Calculated properties

With r²SCAN on r²SCAN+rVV10 geometries, we obtain for a surface O atom (bonded to H and Hf, and to In of the adsorbate; 2.1 Å below the adsorbate-free surface's top heavy atom; one of 2 alike) beside intact adsorbed InCl3 on amorphous HfO2 with 6.7 OH per nm² (coverage 0.84 per nm²) (remark: one small patch, and a learned potential made the glass) a Bader charge of O (ground state) of -1.31 e, a Bader charge of O (with the core hole, counting its charge) of -0.81 e and a range of the initial-state O 1s shifts over the like atoms (highest less lowest) of 0.22 eV.
With r2SCAN, we obtain for a Ga–Ge defect pair (GaZr–GeZr) in monoclinic ZrO$_2$ (in the q = -3 charge state) a Bader charge of O (one atom 1.3 Å from the defect's centre) of -1.29 e, a Bader charge of O (one atom 2.0 Å from the defect's centre) of -1.31 e, a Bader charge of O (one atom 2.3 Å from the defect's centre) of -1.31 e, a Bader charge of O (one atom 2.4 Å from the defect's centre) of -1.31 e, a Bader charge of Zr (one atom 2.8 Å from the defect's centre) of 2.63 e and a Bader charge of O (one atom 2.9 Å from the defect's centre) of -1.33 e.
Calculations on an O atom (in C11H10Co2O5; bonded to C; one of 5 alike) of the adsorbed product of the step CCTBA → CO* + C11H10Co2O5* (CCTBA dissociates at its Co-C bond) on clean α-Al$_2$O$_3$(0001) (adsorbate coverage of 0.73 per nm²) with r²SCAN on r²SCAN+rVV10 geometries (remark: the product may have lower forms) yield a Bader charge of O (ground state) of -1.14 e and a range of the initial-state O 1s shifts over the like atoms (highest less lowest) of 0.32 eV.
Calculations on Ti on La's site in hexagonal La2O3 (P-3m1) (charge -1) with r2SCAN (remark: the ground state's spin is unsure) yield a Bader charge of O (mean over 2 atoms 1.9 Å from the defect's centre) of -1.36 e, a Bader charge of O (mean over 2 atoms 2.0 Å from the defect's centre) of -1.39 e, a Bader charge of La (mean over 4 atoms 3.3 Å from the defect's centre) of 2.04 e, a Bader charge of O (one atom 3.3 Å from the defect's centre) of -1.34 e, a Bader charge of O (mean over 2 atoms 3.7 Å from the defect's centre) of -1.42 e and a Bader charge of O (one atom 3.8 Å from the defect's centre) of -1.37 e.
Calculations on an O atom (in a molecule with no bond to the surface; bonded to H and C; accepting 2 H bonds from O, donating an H bond to O) of intact adsorbed tBuOH on amorphous SiO2 with 4.1 OH per nm² (coverage 0.69 per nm²) with r²SCAN on r²SCAN+rVV10 geometries (remark: one small patch, and a learned potential made the glass; the surface is metastable, as it has a lower form) yield a Bader charge of O (ground state) of -1.20 e, a Bader charge of O (with the core hole, counting its charge) of -0.81 e and an adsorbate's gain of Bader electrons with the core hole (which overstates the charge transfer) of 0.12.